2H-Si, electrons / PBEsol on HSE06 bands (remark: The power factor isn't converged with the carriers' mesh of wavevectors) / total density-of-states effective mass at 300 K 1.0 mₑ / effective DOS N_eff (T = 300 K) 2.6 ×10¹⁹ per cm³ / S (model, 1e18 cm⁻³, 300 K) -440 μV K⁻¹ / modelled peak thermoelectric power factor at 300 K 74 μW/(cm K²) / ε_inf 11.9 / static dielectric constant 11.9
monoclinic BaSr3Zr4O12 in Pm / r²SCAN / position of the strongest infrared absorption band 208 cm⁻¹ / integrated intensity of the strongest infrared absorption band 2891 km/mol / total integrated IR intensity 26087 km/mol / ω_LO,max 791 cm⁻¹
V8Au in I4/mmm / r²SCAN / nearest-neighbour V–V distance 2.45 angstrom / shortest V–Au bond length 2.69 angstrom
Ag2BeSnTe4 in I-42m / r²SCAN+rVV10 / one-dimensional rms displacement of Ag atoms at 298 K 0.173 angstrom / one-dimensional rms displacement of Be atoms at 298 K 0.129 angstrom / one-dimensional rms displacement of Sn atoms at 298 K 0.117 angstrom / one-dimensional rms displacement of Te atoms at 298 K 0.127 angstrom
monoclinic La2SiO5 in C2/c, at 300 kelvin / r²SCAN / third-order force as a percentage of the second-order force for classical thermal displacements 14 / percent 4-phonon contribution to τ⁻¹ of heat-carrying phonons 19 / coherences' conductivity κ_C as a percentage of total lattice thermal conductivity 23
monoclinic InSbS in Cm / r²SCAN+rVV10 and r²SCAN (remark: signs depend on the cell's orientation) / piezoelectric constant d11 -2.6 pC/N / piezoelectric constant d12 1.8 pC/N / piezoelectric constant d13 1.3 pC/N / piezoelectric constant d15 -9.1 pC/N / piezoelectric constant d24 -24.8 pC/N / piezoelectric constant d26 1.6 pC/N
alpha-GeSe in Pnma / HSE06 + SOC / intrinsic carrier concentration at 900 K 3.7e+16 cm⁻³
MgNbVO6 in P42nm / r²SCAN (remark: has imaginary modes) / ε_inf 7.17 / optical refractive index 2.68 / Δn 0.011 / optical reflectivity at photon energies below E_g 0.208 / α_e 15.4 Å³ per formula unit / ω_LO,max 848 cm⁻¹
orthorhombic EuDy2S4 in Pnma / r²SCAN / average phonon frequency 172 cm⁻¹ / Debye temperature from the mean lattice vibrational frequency 330 K / maximum phonon gap 38 cm⁻¹ / zero-point energy 32.0 meV per atom / constant-volume specific heat capacity at 298 K 0.269 kJ/(kg K)
zircon-type HfSiO4 / r²SCAN / position of the strongest infrared absorption band 878 cm⁻¹ / integrated intensity of the strongest infrared absorption band 2409 km/mol / total integrated IR intensity 5632 km/mol / ω_LO,max 1110 cm⁻¹
monoclinic Mg4NiO5 in C2/m / r²SCAN+U and HSE06 / position of the strongest infrared absorption band 401 cm⁻¹ / integrated intensity of the strongest infrared absorption band 1265 km/mol / total integrated IR intensity 5868 km/mol / ω_LO,max 701 cm⁻¹
Nd2Co(SO4)2(TeO3)2 in P-1 / r²SCAN+U / one-dimensional rms displacement of Nd atoms at 298 K 0.088 angstrom / one-dimensional rms displacement of Co atoms at 298 K 0.090 angstrom / one-dimensional rms displacement of Te atoms at 298 K 0.092 angstrom / one-dimensional rms displacement of S atoms at 298 K 0.094 angstrom / one-dimensional rms displacement of O atoms at 298 K 0.121 angstrom